We ran revPBE+D3(BJ) on the (001) surface of rutile SnO2 (space group P42/mnm) (6.5 Å film) and found that its E_vac − E_VBM is 6.9 eV. Experiment gives SnO2 (P42/mnm) an ionisation energy of 8.6 eV.

When Ti4NbN5 (space group Immm) is calculated with PET-OMAD-S (machine-learned potential), the bulk modulus is 274 GPa.

We ran PET-MAD-S 1.6 (machine-learned potential) on Tl2InSbS4 (space group I-42m) and found that its mean atomic volume is 28 Å³ per atom.

When the (100) surface of In2SeS (space group Pmn21) (8.1 Å film) is calculated with DFT-LDA (remark: doubtful: it includes the strain energy of another functional's geometry), the surface energy per unit area is 0.4 J/m2.

We ran DFT (PBEsol) on TiGeSi(100) (space group C2/c) (film thickness 8.5 Å) and found that its surface energy per unit area is 1.8 J/m2.

When LaSi2TaO8 (space group I-4m2) is calculated with MACE-MPA-0 (machine-learned potential), the mean atomic volume is 12 Å³ per atom.

We ran optB88-vdW on a sheet of HfTe2 (space group P-3m1) (1 ML) and found that its E_f is -0.8 eV per atom.

When Al5GaAs6 (space group P31m) is calculated with HSE06@PBE, the calculated direct band gap is 2.081 eV.

When InAlGa2As4 (space group P-42m) is calculated with HSE06 hybrid DFT, the calculated band-gap energy is 1.1 eV.

We ran DFT (PBE) on Zn2SeS(100) (space group Pmn2_1) (film thickness 5.8 Å) and found that its conduction band minimum below the vacuum level is 3.1 eV.

We ran DFT (PBE) on the (10-10) surface of NiAs-type VP (space group P63/mmc) (8.1 Å film) and found that its surface energy per unit area is 1.6 J/m2.

When 2H-SiC is calculated with HSE06@PBE, the calculated direct band gap is 5.069 eV. When SiC (3C, F-43m) is measured, the smallest direct gap is 5.8 eV (X5v-X1c critical point transition, assigned with band calculation, reflectivity).

When InGa2As2Sb(11-20) (space group P3m1) (film thickness 6.4 Å) is calculated with DFT-LDA, the conduction band minimum below the vacuum level is 4.8 eV.

We ran DFT (PBEsol) on the (010) surface of Cd3SSe2 (space group Imm2) (12.7 Å film) and found that its mean NN distance is 2.544 Å, its slab thickness between the outermost nuclei is 11.02 Å and its min. internuclear distance is 2.483 Å.

When Sb-site Ge in K5CuSb2 (space group R-3m) ((0001) biaxial strain ε∥ = +1.2% (ordered-cell indexing), 1 of 8 sublattice sites) is calculated with DFT (PBEsol), the ΔE_sub is 1.8 eV.

We ran RPBE on a (010) film of PdNiSi2 (about 11 Å thick (on the ordered crystal's own axes), with Ge for the outermost Si) and found that its vacuum work function is 4.4 eV.